First-principles data

A Sb substitutional on Te (Sb_Te) (next to 3 Cu and 1 V) in Cu6TaVTe8 (P-4m2, tetragonal) (12.5% Sb-doped) was studied in DFT (r2SCAN), where its lattice parameter a equals 8.375 Å, its c lattice constant equals 5.947 Å, its doped-site bond distance d_avg, averaged over the 4 nearest neighbours equals 2.567 Å and its relative change in volume per atom equals -0.130 %.
A Pb substitutional on Ge (Pb_Ge) in CaCoMnGe2 (I-4m2, tetragonal) (1 in every 10 substituted) was studied in DFT-PBEsol, where its lattice parameter a equals 3.960 Å, its c lattice constant equals 10.65 Å, its doped-site bond distance d_avg, averaged over the 5 nearest neighbours equals 2.612 Å and its relative change in volume per atom equals 3.221 %.
A Cl substitutional on Te (Cl_Te) (site 2 of 2) in Cd3Zn3S4Te2 (P3m1, trigonal) (1 in every 8 substituted) was studied in DFT (r2SCAN), where its lattice parameter a equals 4.156 Å, its c lattice constant equals 20.41 Å, its doped-site bond distance d_avg, averaged over the 4 nearest neighbours equals 2.721 Å and its relative change in volume per atom equals 0.220 %.
ordered Hg0.75Zn0.25S (P-43m, cubic) was studied in DFT (r2SCAN), where its lattice parameter a equals 5.787 Å.
BaPt2Ga2 (P4/nmm, tetragonal) was studied in DFT (r2SCAN), where its lattice parameter a equals 4.494 Å and its c lattice constant equals 10.41 Å.
An Al substitutional on As (Al_As) in Cu3AsS4 (P-43m, cubic) (1 in every 4 substituted) was studied in DFT (r2SCAN), where its lattice parameter a equals 5.248 Å, its doped-site bond distance d_avg, averaged over the 4 nearest neighbours equals 2.274 Å and its relative change in volume per atom equals -0.674 %.
Within hybrid DFT (HSE06), a Pt substitutional on vanadium (Pt_V) in Ba3V2O8 (barium orthovanadate) (R-3m, rhombohedral) (1 in every 4 substituted) is found to have a lattice parameter a of 5.854 Å, a c lattice constant of 21.31 Å, a doped-site bond distance d_avg, averaged over the 4 nearest neighbours of 1.892 Å and a relative change in volume per atom of 0.535 %.
CuTiO3 (copper titanate) (P-1, triclinic) was studied in DFT (r2SCAN), where its lattice parameter a equals 4.894 Å, its b equals 5.101 Å and its c lattice constant equals 5.250 Å.
Pt13Ag3 (P-6m2) was studied in DFT-PBEsol, where its lattice parameter a equals 5.535 Å and its c lattice constant equals 9.211 Å.
Hf substituting for Sc in Sc2Pd4ZnIn (R-3m) (1 in 8) was studied in DFT (r2SCAN), where its lattice parameter a equals 4.542 Å, its c lattice constant equals 22.34 Å, its doped-site bond distance d_avg, averaged over the 14 nearest neighbours equals 2.964 Å and its relative change in volume per atom equals 0.193 %.
Within DFT (r2SCAN), In7N2P2Sb3 (R3m, rhombohedral) is found to have a lattice parameter a of 4.174 Å and a c lattice constant of 73.17 Å.
Within r2SCAN+D3(BJ), La2PbI2 (P-3m1) is found to have a lattice parameter a of 4.651 Å and a c lattice constant of 10.89 Å.
Measurements on Bi4Ge3O12 (I-43d) find a = 10.513 Å (X-ray diffraction). Within DFT (r2SCAN), Bi4Ge3O12 (bismuth germanate) (I-43d, cubic) is found to have a lattice parameter a of 10.54 Å.
Within DFT (r2SCAN), Pd5S2 (P-1) is found to have a lattice parameter a of 5.488 Å, a b of 5.827 Å and a c lattice constant of 7.349 Å.
A Br substitutional on Cl (Br_Cl) (site 3 of 3) in AtCl3 (Cmc21, orthorhombic) (1 in every 24 substituted) was studied in r2SCAN+D3(BJ), where its lattice parameter a equals 6.641 Å, its b equals 9.905 Å, its c lattice constant equals 7.660 Å, its mean distance between the dopant and the closest atom equals 2.616 Å and its relative change in volume per atom equals 0.400 %.
In experiments on SiO2 (I-42d), a = 5.07, c = 7.17 Å (β-cristobalite). β-cristobalite SiO2 (I-42d) was studied in DFT-PBEsol (remark: doubtful), where its lattice parameter a equals 4.967 Å.
Ti10Si7 (P-31m) was studied in DFT (r2SCAN), where its lattice parameter a equals 7.556 Å and its c lattice constant equals 5.215 Å.
Within DFT-PBEsol, CoTi2Se4 (C2/m) is found to have a lattice parameter a of 12.90 Å, a b of 3.493 Å, a c lattice constant of 6.000 Å, a density of 6.484 g/cc, an average distance from each atom to its closest neighbor of 2.438 Å and a conventional unit-cell parameter β of 116.9 degrees.
PtNiAl3 (P3m1, trigonal) was studied in DFT (r2SCAN), where its lattice parameter a equals 4.109 Å and its c lattice constant equals 15.18 Å.
Within DFT (r2SCAN), an As substitutional on Sn (As_Sn) in ilmenite-type zinc metastannate (R-3, rhombohedral) (1 in every 8 substituted) is found to have a lattice parameter a of 5.284 Å, a c lattice constant of 14.08 Å, a doped-site bond distance d_avg, averaged over the 6 nearest neighbours of 1.895 Å and a relative change in volume per atom of -0.422 %.
An In substitutional on Sn (In_Sn) in ScCuSnSe2Te (Cmcm, orthorhombic) (1 in every 6 substituted) was studied in DFT (r2SCAN), where its lattice parameter a equals 3.941 Å, its b equals 13.84 Å, its c lattice constant equals 10.71 Å, its doped-site bond distance d_avg, averaged over the 8 nearest neighbours equals 3.230 Å and its relative change in volume per atom equals 1.131 %.
RuCu4Au4 (I4/mmm) was studied in DFT (r2SCAN), where its lattice parameter a equals 8.612 Å, its c lattice constant equals 3.558 Å, its density equals 14.39 g/cc, its average distance from each atom to its closest neighbor equals 2.637 Å and its mean nearest-neighbour (NN) distance of gold for a coordination number of 12 equals 2.796 Å.
Within DFT (r2SCAN), Ag6Cu5Al (Amm2, orthorhombic) is found to have a lattice parameter a of 8.974 Å, a b of 2.793 Å and a c lattice constant of 14.15 Å.
Cu substituting for Ga in BaAu2GaGe (Cmme) (1 in 6) was studied in DFT (r2SCAN), where its lattice parameter a equals 6.561 Å, its b equals 6.578 Å, its c lattice constant equals 10.48 Å, its doped-site bond distance d_avg, averaged over the 4 nearest neighbours equals 2.662 Å and its relative change in volume per atom equals -0.389 %.